Simulation summary

| compound | space group | case | method | result |
|---|---|---|---|---|
| CuInW2O8 | C2/c | - | PBEsol | direction-averaged hole mass m_h (harmonic mean) 1.510 m_0 |
| (11-20) IrAl3 surface | R-3m | film thickness 8.6 Å | PBEsol | average DOS within approximately ±0.2 eV of the Fermi level 0.466 states/eV per atom |